Calculated properties

LAK on r²SCAN geometries predicts that an In atom (neighbours O at 2.09, 2.18, 2.21, 2.29 and 2.29 Å; nearest metal Ga at 2.96 Å; 1.85 Å from the defect) at an O vacancy (charge +2; the missing O was bonded to 2 In and 1 Ga; nearest metals In at 1.9 Å, In at 2.5 Å, Ga at 2.7 Å, Ga at 3.4 Å and In at 3.8 Å) in low-density non-crystalline InGaZnO4 (mass density 4.75 g/cm³) (remark: such values missed their lab check, which had only other elements; a learned potential made the glass) has a quadrupole coupling C_Q of ¹¹⁵In of -248 MHz and a field-gradient asymmetry η of 0.39.
GGA-PBEsol predicts that Pd2Be (I4/mmm) (remark: not checked against measurements) has a squared Drude plasma energy (along a) of 53.8 eV² and a squared Drude plasma energy (along c) of 40.6 eV².
rev-vdW-DF2 predicts that the elementary step CH2CNCH* + * → CHCNCH* + H* on Ir(111) has a C-H distance in the transition state (breaking bond) of 1.41 Å, a magnitude of the transition state's imaginary frequency (rigid slab) of 628 cm-1, a net Bader charge on the adsorbate in the transition state of -0.33 e and a zero-point correction to the forward barrier of -0.11 eV.
ωB97X-D3(BJ) predicts that the homogeneous gas reaction in which Zn(CH3)2 and Si2H6 swap ligands to yield ZnH(CH3) and CH3SiH2SiH3 has a reaction entropy at 298 K and 1 bar of 2.6 J/(mol K) and a zero-point contribution to the reaction enthalpy of 0.9 kJ/mol.